Simulation summary

Mn$_{2}$RuSn (space group F$\bar{4}$3m, cubic) / HSE06 hybrid DFT (remark: doubtful: it includes the strain energy of another functional's geometry) / formation energy 0.0 eV/atom
CsSnF$_{3}$ (space group Pnma, orthorhombic) / DFT-LDA (remark: doubtful: this method may have relaxed the cell to another structure than the given one) / CBM effective mass 1.03 m0
Fe3CoB4 (space group Cm) / DFT (PBEsol) / mass per unit volume 7.321 g/cm3 / mean distance to the closest neighbouring atom 1.967 Å / unit cell dimension b 6.100 Å / lattice constant c 3.892 Å / angle β between the conventional lattice vectors a and c 110.7 ° / average distance between Fe and its 7 nearest neighbours 2.097 Å
AgCuIn$_{2}$Se$_{4}$(100) slab (space group I$\bar{4}$2m, tetragonal), 5.9 Å slab / r2SCAN+D3(BJ) / CBM depth below vacuum 4.8 eV